Compound; System; Functional; Remark; a_iso(¹⁷O) [MHz]; ¹⁷O dipolar hyperfine coupling T (A∥ = a_iso + 2T) [MHz]; ¹⁷O quadrupole coupling constant [MHz]; Nuclear quadrupole coupling asymmetry η; Site spin magnetisation (Voronoi-cell integration) [electrons]; Local s-channel spin population (PAW-sphere projection) [electrons]
α-quartz SiO₂; Ge on the Si site, charge -1, spin 1/2, about C1 symmetry, nucleus: O with 1 Si at 1.58 Å and 1 Ge at 1.81 Å, 1.81 Å from the atom with the most spin; DFT-HSE06; a lower, rearranged state exists; -59.4; -3.32; -6.10; 0.30; 0.025; 0.006